Simulation summary

Formula & System & Functional & Remark & Mean reaction energy per molecule [eV] & Reaction energy of putting back the most weakly held molecule [eV] \\
\hline
clean (110) surface of molybdenum & full inhibitor layer of bis(dimethylamino)dimethylsilane (bound by SiMe2(NMe2)2 → SiC6H17N2* + ½ H2), 1.54 nm² cell, 2.0 molecules per nm² & rev-vdW-DF2//r2SCAN+rVV10 & r2SCAN+rVV10 missed its lab check on layers' densities and losses; the full layer is bonded otherwise than a lone molecule & -1.24 & -0.59 \\
amorphous SiO2 with 4.1 OH per nm² & full inhibitor layer of methanesulfonic acid (bound by MeSO3H + OH* → CH3SO3* + H2O), 1.45 nm² cell, 3.4 molecules per nm² & ωB97M-V//r2SCAN+rVV10 & r2SCAN+rVV10 missed its lab check on layers' densities and losses; one patch of a glass that a learned potential made; the slab has a lower form & -0.27 & -0.20 \\